When In₂Cu₃Pd₃ [#25] is calculated with DFT (PBEsol), the E_form is -0.29 eV/atom.

When ordered Ga₀.₅Al₀.₅As₀.₅Sb₀.₅ [#6] is calculated with r2SCAN+D3(BJ) (remark: doubtful: it includes the strain energy of another functional's geometry), the E_form is -0.34 eV/atom.

We ran DFT-LDA on Zr2Fe [I4/mcm] (remark: doubtful: it includes the strain energy of another functional's geometry) and found that its E_form is -0.14 eV/atom.

When Nb₂YLaO₈ [#5] is calculated with r2SCAN+rVV10 (remark: doubtful: it includes the strain energy of another functional's geometry), the E_form is -3.43 eV/atom.

We ran PET-MAD-S 1.6 (machine-learned potential) on a sheet of ordered NbMo₀.₅W₀.₅Se₄ and found that its E_form is -0.82 eV/atom.

We ran MACE-MPA-0 (machine-learned potential) on ordered Zn₀.₅Cd₀.₅Ge₀.₅Si₀.₅O₃ [#146] and found that its E_form is -1.90 eV/atom.

When ordered Sr₃Sn₀.₅Ge₀.₅O [#123] is calculated with DFT (PBEsol), the E_form is -1.52 eV/atom.

We ran DFT-LDA on Ga₂In₃AlN₆ [#1] (remark: doubtful: it includes the strain energy of another functional's geometry) and found that its E_form is -0.57 eV/atom.

When In5Ga2AlSb8 [Amm2] is calculated with DFT (PBE), the E_form is -0.13 eV/atom.

We ran r2SCAN meta-GGA on ordered AgAsS₁.₅TeSe₀.₅ [#8] (remark: doubtful: it includes the strain energy of another functional's geometry) and found that its E_form is 0.01 eV/atom.

We ran DFT (PBEsol) on GeC₃Si₄O₁₆ [#5] (remark: doubtful: it includes the strain energy of another functional's geometry) and found that its E_form is -1.89 eV/atom.

We ran PET-OMat-S (machine-learned potential) on ordered Ga₀.₇₅Al₀.₂₅N [#156] and found that its E_form is -0.75 eV/atom.